Computed values

We ran LDA on r²SCAN+rVV10 geometries on the 12-cation-layer unsupported (110) slab of anatase TiO₂ (space group I41/amd) (with 1 HF taken up on each face per 25 Å² cell) (remark: not checked against measurements; these methods wrongly put other TiO2 phases below rutile) and found that its E − E(bulk P42/mnm rutile + free HF) at 0 K is -33.1 meV per cation and its total energy of the uncleaved crystal relative to that of bulk rutile (space group P42/mnm) is -35.8 meV per cation.